Simulation summary

Within optB86b-vdW, Bi(NH2)Se [Immm] is found to have a formation energy per atom of -0.18 eV per atom.
Li$_2$Si$_6$O$_{13}$ [Ccc2] was studied in r²SCAN+rVV10, where its ρ equals 2.47 g cm⁻³, its formation energy with respect to competing phases equals 17 meV atom⁻¹ and its E$_{coh}$ equals 6.25 eV per atom.
Within r²SCAN+rVV10, Th2O2Te3 [P4mm] is found to have a ρ of 8.12 g cm⁻³, a formation energy with respect to competing phases of 259 meV atom⁻¹, an E$_{coh}$ of 5.96 eV per atom and an electronic DOS g(E$_F$) of 0.29 per eV per atom.
Within BSE on r²SCAN, α-NaOH [Cmcm] is found to have a linear dichroism in O K-edge XAS of 3.749 Mb and a Bethe-Salpeter exciton binding energy E$_b$ of the first O 1s absorption peak of 2.3 eV.
Within DFT (r2SCAN), LiMg$_2$Ga$_3$ [Cmmm] is found to have a hyperbolic window width ΔE of 0.00 eV, a chroma in the L*a*b* color space of 2, a L* of 87, an a* (redness/greenness) of 2, a b* (yellowness/blueness) of 0.00 and a minimum plasma energy over polarizations of 8.31 eV.
Within DFT (r2SCAN), La$_{17}$Sc$_{15}$O$_{48}$ [P-1] (remark: without LO-TO splitting) is found to have a top zone-centre optical mode of 666 1/cm.
Within hybrid DFT (HSE06), Zr(SeO3)F2 [Pnma] is found to have a theoretical minimum direct energy gap of 5.48 eV.
Within DFT (r2SCAN), NaAuSb [F-43m] is found to have a hyperbolic window width ΔE of 0.00 eV, a chroma in the L*a*b* color space of 32, a L* of 63, an a* (redness/greenness) of 25, a b* (yellowness/blueness) of 20 and a minimum plasma energy over polarizations of 5.40 eV.
WAl$_3$B$_8$ [P6/mmm] was studied in DFT (r2SCAN), where its average volume per atom equals 8.5 Å3/atom.
YTh7C [R3m] was studied in DFT (r2SCAN), where its net magnetization equals 0.00 μ_B/atom.
Fr$_2$YAcS$_4$ [R-3m] was studied in DFT (r2SCAN), where its formation energy per atom equals -2.08 eV per atom.
Within DFT (PBEsol), Pt3Ga7 [Im-3m] is found to have a fully quasi-harmonic average linear thermal expansivity at 300 K using the PBEsol functional of 11.5 ppm/K and a proportion of the expansion from γ > 0 modes offset by γ < 0 modes at 300 K in PBEsol of 4 %.
LiCrSe$_2$ [Pnnm] was studied in DFT (r2SCAN), where its formation energy per atom equals -1.01 eV per atom.
Within a learned potential, quasi-harmonic to first order, on a structure that the potential relaxed and DFT didn't, YGeB [I41md] is found to have a coefficient of linear thermal expansion parallel to c at 300 K (machine learning force field) of 5.8 ppm/K.
Within DFT (PBEsol), Cs$_2$Se$_2$ [Immm] is found to have a ρ of 3.80 g cm⁻³.
YPt$_2$Al [Fm-3m] was studied in DFT (r2SCAN), where its ρ equals 11.74 g cm⁻³, its E$_{coh}$ equals 5.81 eV per atom and its electronic DOS g(E$_F$) equals 0.434 per eV per atom.
Within DFT (r2SCAN), CuScTe2 [P3m1] is found to have a hydrostatic charge constant (d$_h$) of 2.8 pC/N, a minimum principal converse piezoelectric coefficient d with the field along the polar axis of 0.4 pC/N, a maximum shear-mode piezoelectric charge coefficient of 11.1 pC/N and a max. thickness-shear k² of 1.3 %.
NaRhH$_3$ [Pm-3m] was studied in DFT (PBEsol), where its average volume per atom equals 8.6 Å3/atom.
Cu$_4$SI$_2$ [P-3m1] was studied in r²SCAN+D4, where its net magnetization equals 0.00 μ_B/atom.
Within DFT (r2SCAN), potassium iodate [R3] is found to have an ω$_{max}$(Γ) without LO-TO splitting of 797 1/cm, a scattering efficiency S of the strongest band at Raman shifts from 700 to 1400 cm⁻¹ of 1038.4 10⁻⁹ per cm and steradian, a Raman efficiency summed over all non-longitudinal modes between 700 and 1400 cm⁻¹ of 2275.1 10⁻⁹ per cm and steradian and a peak area of the strongest Raman mode in the 700–1400 cm⁻¹ region normalized to the area of the entire spectrum of 33 %.
CsBiCdCl6 [P312] was studied in r²SCAN+rVV10, where its ρ equals 3.50 g cm⁻³, its formation energy with respect to competing phases equals 36 meV atom⁻¹ and its E$_{coh}$ equals 2.95 eV per atom.
Within DD-r²SCANH with spin-orbit coupling, TaBO4 [I41/a] is found to have a bandgap difference (lowest direct − fundamental, DD-r2SCANH) of 0.16 eV.
CsPdTe$_2$ [Cmce] was studied in r²SCAN+rVV10, where its net magnetization equals 0.00 μ_B/atom.
Within DFT (PBEsol), LiMgAgSn [F-43m] is found to have a ρ of 5.83 g cm⁻³ and an electronic DOS g(E$_F$) of 0.18 per eV per atom.